{"compound": "Ti5Co4Al", "space_group": "P4/mmm, tetragonal", "system": "-3% biaxial strain parallel to (110)", "method": "DFT (PBEsol)", "remark": "doubtful", "density of states within about 0.2 eV of the Fermi level [states/eV per atom]": 1.111, "energy relative to the unstrained cell [meV/atom]": 19.23}
{"compound": "Ta5VRhSb", "space_group": "Pmm2, orthorhombic", "method": "r2SCAN+rVV10", "density of states within about 0.2 eV of the Fermi level [states/eV per atom]": 0.949, "spin polarisation near the Fermi level [%]": 18.71, "largest spin moment on one atom [μB]": 1.170}